Calculated properties

- CNGS [P321, No. 150], Cu(i): the study of a defect (r2SCAN, against HSE06's band edges) mid-gap defect formation energy in the most favourable chemical-potential limit 1.34 eV, formation energy of interstitial Cu at mid-gap, referenced to elemental Cu 1.34 eV